Calculated properties

Q: What does r2SCAN+rVV10 give for a gain peak (mostly the O-H stretch of OH bonded to Si) in the infrared difference spectrum (after less before, reacting groups only, field normal to the surface, 20 cm-1 line width) of the step O-HfBr3* + H2O → O-HfBr2(OH)* + HBr (earlier: HfBr4 binds at O-H and loses Br as HBr) on α-cristobalite SiO2(101) with 4.9 single silanols per nm² (1.6 nm² cell) (remark: not checked against measurements; the product may have lower forms)?
A: The infrared intensity per cell of a single line as high as the gain peak is 16 km/mol.

Task: estimate the r2SCAN+rVV10 result for a gain peak (mostly the bend of NH bonded to two Si; the lower in wavenumber of 2 such) in the infrared difference spectrum (after less before, reacting groups only, field normal to the surface, 20 cm-1 line width) of the step Ru(dmbd)(CO)3 → Ru(dmbd)(CO)2* + CO (dmbd = 2,3-dimethylbutadiene) on β-Si3N4(0001) with NH2 and NH coverages of 6.0 and 6.0 nm⁻² (A_cell = 1.5 nm²) (remark: not checked against measurements; the product may have lower forms).
Answer: infrared intensity per cell of a single line as high as the gain peak 13 km/mol

Task: estimate the r2SCAN+rVV10 result for a gain peak (mostly the Si-H stretch of SiH bonded to Ge and two Si) in the infrared difference spectrum (after less before, reacting groups only, field normal to the surface, 20 cm-1 line width) of the step H* + H* → H2(g) (at two bonded surface atoms (Si-H and Ge-H)) on H-covered Si(110) (1.3 nm² cell) (remark: not checked against measurements; the product may have lower forms).
Answer: infrared intensity per cell of a single line as high as the gain peak 9.6 km/mol

Q: What does r2SCAN+rVV10 give for a gain peak (mostly the C-H stretch of CH bonded to two C and Ru; the lower in wavenumber of 2 such) in the infrared difference spectrum (after less before, reacting groups only, field normal to the surface, 20 cm-1 line width) of the step RuCp2 → Ru(C5H5)* + C5H5* on (2×2)-O/Ru(0001), 0.25 ML in hcp hollow sites (A_cell = 1.0 nm²) (remark: not checked against measurements; the product may have lower forms)?
A: The infrared intensity per cell of a single line as high as the gain peak is 1.0 km/mol.